Computed values

Cs2K2Ta3BiO12 (Fmmm) by OFR2 (remark: doubtful: it includes the strain energy of another functional's geometry) -> formation energy from the elements -2.26 eV atom⁻¹
Pt8Ag (P-31m) by LDA -> electronic density of states near the Fermi level (within about 0.2 eV) 1.506 states/eV per atom